formula, symmetry, case, functional, remark, calculated band gap [eV], experiment
Mg4O5Ru, #12, -, HSE, -, 2.7, -
Cs2Ba17Ti2O20, P4mm, -, HSE, -, 0.0, -
AgIn3P2Te2, #115, -, HSE06+D3, -, 0.9, -
Cu7S4, P63/mmc, no spin, r²SCAN, -, 0.0, "Cu1.75S (alloy, orthorhombic anilite, Pnma): optical gap = 2.02 eV (direct-gap extrapolation, thermally evaporated film, Tauc plot)"
PrAlO3, I4/mcm, -, r²SCAN, 4f levels left out, 3.7, -
SeZn, -, -, DD-RSH-CAM with spin-orbit coupling, -, 3.0, band gap = 2.7 eV (p-type)
B96CO15, #160, -, HSE, -, 2.1, -
As4GeLiSi3, #8, -, HSE, -, 2.0, -
AgInSSe, #24, -, HSE, -, 1.2, -
As4C12CuF31N12, #1, -, HSE06+D3, -, 2.9, -
B3C17, #148, -, HSE, -, 1.0, -
FeIr2MnOs, #107, -, r²SCAN, -, 0.0, -
K4CaF6, R-3c, -, HSE, -, 8.4, -
Ge8SeTe7, #160, -, HSE, -, 0.6, -
wurtz-stannite CdGeLi2O4, -, -, HSEsol, -, 4.2, -
LiBC, P63/mmc, start: r²SCAN, GW (G₀W₀@r2SCAN), -, 1.7, -
As3BiO9, #9, -, HSE, -, 4.6, -
Pb7SnTe8, #2, -, evGW0, -, 1.0, -
ClHHgS3Zn2, #11, -, HSE06+D3, -, 2.6, -
CuGdMg5O12Sr5, #11, -, HSE, -, 3.0, -
CuLa4Sb4, #215, -, r²SCAN, -, 0.0, -
Hf2Li12Mg3N18Zr7, #8, -, HSE, -, 2.9, -
Y8AlSi2O16(AsO4), P1, -, HSE, -, 5.9, -
Br2Ca2F4Sr, #139, -, HSE, -, 6.0, -
KNa2NbS4, #114, -, HSE, -, 2.9, -
half-Heusler HfNiSn, -, -, r2SCAN+rVV10, -, 0.5, "band gap = 0.22 eV (half-Heusler, approximate, undoped)"
BaCaN4Si2, #14, -, HSE, -, 4.5, -
IrNb7O40ReTa7, #1, -, r2SCANh, -, 1.2, -
Ac6NiI10, P-1, -, HSE, -, 0.4, -
BaCuSeTe2Y, #63, -, r2SCAN+rVV10, -, 0.8, -
wurtzite MgTe, -, -, DD-RSH-CAM with spin-orbit coupling, -, 3.7, "band gap = 3.49 eV (β, wurtzite, direct)"
IrCu2Zn5, P4/mmm, -, r²SCAN, -, 0.0, -